Simulation summary

compound  symmetry  case  method  remark  result
Y₃MnAl₃Si₂(10-10) surface  P-62m, hexagonal  film thickness 17.7 Å  HSE03  not the ground state  computed band gap 0.00 eV
Ca3Ga2O6  I4/mmm  (101) surface, 11.1 Å film  HSE12  -  computed smallest direct gap 4.363 eV
CaAlSi(100) surface  I4₁md, tetragonal  film thickness 6.3 Å  PBEsol  -  electron work function 3.80 eV
2H-NbS₂  -  point defect Y(Nb), 1-in-8 replacement  rev-vdW-DF2  doubtful: it includes the strain energy of another functional's geometry  energy of substitution -0.01 eV
Zr₃Pd₁₂In  P4/mmm, tetragonal  -  PBEsol  -  density of states within about 0.4 eV of the Fermi energy 0.196 states/eV per atom
Sc₃RhAl₃Sn₂(10-10) surface  P-62m, hexagonal  film thickness 6.0 Å  r2SCAN  -  electron work function 3.90 eV
ZrCu₃  C2/m, monoclinic  neutral point defect Cu(Zr) (16-fold site), 36-atom simulation cell, Cu-rich chemical potentials  r2SCAN  -  formation enthalpy -0.06 eV
USbSe  P4/nmm  (100) surface, 6.1 Å film  HSE06  -  computed band gap 0.00 eV
Sb4AsPTeS3  Cm  -  r2SCAN+D4  doubtful: it includes the strain energy of another functional's geometry  ΔH_mix relative to Sb₄As₂TeS₃ (Cm) and Sb₄P₂TeS₃ (Cm) 5.665 meV atom⁻¹
Nb₄Ru(001) surface  C2/m, monoclinic  film thickness 8.5 Å  r2SCAN  -  density of states within about 0.2 eV of the Fermi energy 0.924 states/eV per atom
Mg2CuAs2O8  P-1  (001) surface, 12.4 Å film  HSE06  -  surface energy per unit area 0.43 J/m^2
wurtzite InP  P6₃mc, hexagonal  point defect As(P), 1-in-18 replacement  HSE06  doubtful: it includes the strain energy of another functional's geometry  energy of substitution -0.01 eV
La4Pd2Ag5  P2/m  -  PBEsol  -  V/N 23.9 Å³ per atom
Sc₂RuCo(110) surface  P4/mmm, tetragonal  film thickness 4.4 Å  PBEsol+SOC  doubtful: it includes the strain energy of another functional's geometry  surface energy per unit area 1.88 J/m^2
Zn₃HgGe₂Te₈  C2, monoclinic  -  PET-OMAD-S (machine-learned potential)  -  Voigt–Reuss–Hill shear modulus 19.39 GPa; E_VRH 48.80 GPa; highest Γ-point phonon frequency of the simulation cell 234.0 cm^-1; ΔH_mix relative to Hg₂GeTe₄ (I-4) and Zn₂GeTe₄ (I-4) 0.434 meV atom⁻¹; Poisson's ratio (Voigt–Reuss–Hill average) 0.259; longitudinal wave velocity of the polycrystalline aggregate 3.088 km/s
SnGe₅Se₃TeS₂  Cm, monoclinic  -  TASK  -  computed band gap 0.42 eV